Simulation summary

Crystal	Case	Functional	Remark	E_abs(P) vs. PH3(g) − 3/2 H2(g) (exothermic if < 0) [eV]	Energy relative to the P adatom [eV]
subsurface interstitial P under the N-terminated ε-TaN(10-11) surface	1.2 P atoms/nm², most stable site 2.15 to 4.3 Å deep	r2SCAN+rVV10 on rescaled rev-vdW-DF2 geometries	the same calculation in rev-vdW-DF2 missed its lab check on pure metals; a host atom moved far off its site	6.75	8.88